Within PBEsol, the Ta-Fe-Co-Pb compound TaFeCoPb (#216) is found to have an average DOS within approximately ±0.2 eV of the Fermi level of 0.309 states/eV per atom, a Fermi velocity averaged over the Fermi surface of 3.150 10⁵ m/s, a degree of spin polarisation around E_F of 78.24 %, a shear modulus (VRH average) of 68.28 GPa, a VRH Young's modulus of 183.6 GPa and a C11 of 263.1 GPa.
SbVO₄ (#141) was studied in HSE06 (remark: doubtful: it includes the strain energy of another functional's geometry), where its formation energy from the elements equals -1.89 eV/atom.
In₃PAs₂ (#36) was studied in AK13, where its directional harmonic mean hole mass ⟨1/m_h*⟩⁻¹ equals 0.211 m_0.
lanthanum yttrium zirconium oxide (LaY₂ZrO) (#123) was studied in r2SCAN, where its cell length a equals 4.733 angstrom, its unit-cell parameter c equals 5.312 angstrom, its crystal density equals 5.915 g/cm3 and its mean nearest-neighbor separation equals 2.621 angstrom.
Sr2Br3Cl (P-4m2) was studied in LDA, where its CBM effective mass equals 0.31 m_0.
Within r2SCAN, Zr₃SiC (#221) is found to have a formation energy from the elements of -0.53 eV/atom.
Within r2SCAN, the Hf-Ru-Ir compound Hf₃Ru₂Ir (#123) is found to have a volume of 17.0 Å^3/atom.
chromium germanide (CrGe₂) (#139) was studied in r²SCAN+SOC, where its average DOS within approximately ±0.2 eV of the Fermi level equals 0.138 states/eV per atom.
Within HSE06, Hg2Cd2Se3Te (P-4m2) is found to have a calculated band gap of 0.42 eV.
Within PET-MAD-S 1.6 (machine-learned potential), InSiP (#160) (remark: without LO-TO splitting) is found to have a highest-frequency Γ mode without LO–TO splitting of 465 cm^-1.
Within PBEsol, Ga₃AlAs₂Sb₂ (#156) is found to have a lowest zone-center optical phonon frequency (negative if imaginary) of 35.64 cm^-1.
Within r2SCAN, CaTeF₆ (#12) (remark: without LO-TO splitting) is found to have a highest-frequency Γ mode without LO–TO splitting of 575 cm^-1.
Nb2NiPt3 (C2) was studied in PET-OMat-S (machine-learned potential), where its K_0 equals 221 GPa.
the Mg-Ni-Cu-Sn compound MgNiCuSn (#216) was studied in HSE03 (remark: without LO-TO splitting), where its highest-frequency Γ mode without LO–TO splitting equals 258 cm^-1.
Within r2SCAN, scandium indium nitride (ScIn₅N₆) (#115) is found to have a crystal density of 6.292 g/cm3, a mean nearest-neighbor separation of 2.152 angstrom, a cell length a of 3.532 angstrom, a unit-cell parameter c of 14.88 angstrom and a mean In-site bond distance (CN = 4) of 2.168 angstrom.
Lu3GaSiGe3O14 (C2/m) was studied in r2SCAN, where its formation energy from the elements equals -2.71 eV/atom.
Ag₂Ga₂STe₃ (#156) was studied in HSE06+D3(BJ), where its formation energy from the elements equals -0.03 eV/atom.
4H-Ag (P63/mmc) (-1.2% uniaxial strain along [11-20]) was studied in r²SCAN+D3(BJ), where its average DOS within approximately ±0.2 eV of the Fermi level equals 0.261 states/eV per atom, its Fermi velocity averaged over the Fermi surface equals 14.32 10⁵ m/s and its longitudinal stress in uniaxial tension (+) or compression (−) equals -1.421 GPa.
Cd4Cu4S7Se (P3m1) was studied in HSE06, where its calculated band gap equals 0.00 eV.
Hf2NbSb (P4/mmm) was studied in PBEsol+DMFT, where its maximum long-time d-shell magnetic moment in the paramagnetic phase equals 0.102 Bohr magnetons, its largest instantaneous d-shell magnetic moment equals 1.700 Bohr magnetons and its QP mass enhancement equals 1.052.
Within PBEsol+DMFT, NiCN₂ (#166) is found to have a maximum long-time d-shell magnetic moment in the paramagnetic phase of 1.789 Bohr magnetons and a largest instantaneous d-shell magnetic moment of 1.850 Bohr magnetons.
Ti₄CN₃ (#38) was studied in SevenNet-l3i5 (machine-learned potential), where its formation energy from the elements equals -1.15 eV/atom.
the Cu-Ga compound Cu₈Ga (#139) was studied in r2SCAN, where its cell length a equals 7.643 angstrom, its unit-cell parameter c equals 3.623 angstrom, its crystal density equals 9.073 g/cm3 and its mean nearest-neighbor separation equals 2.530 angstrom.
sodium magnesium indium selenide (NaMg₂InSe₄) (#121) was studied in vdW-DF3-opt2, where its volume equals 28.4 Å^3/atom.